DFT results

Compound  Space group  Method  Remark  Volume [Å³ per atom]
Sr6TiMnSn2O14  Amm2  PET-OMat-S (machine-learned potential)  -  14
monoclinic Sn2Ni3CoY4  Cm  PET-OMat-S (machine-learned potential)  doubtful: it relaxed to a cell whose proportions differ from the given one's by over 8%  20
cubic PbHg3Te4  Pm-3m  PET-OMat-S (machine-learned potential)  -  31
tetragonal TaAsO5  P4/n  DFT (r2SCAN)  -  12
triclinic RuAgCsBrCl5  P1  PET-OMat-S (machine-learned potential)  -  34
orthorhombic NbSiC2  Pmn21  DFT (PBEsol)  -  12
orthorhombic PtSi2  Pnnm  hybrid DFT (HSE06)  -  16
rhombohedral AlZnAsSe  R3m  hybrid DFT (HSE06)  -  23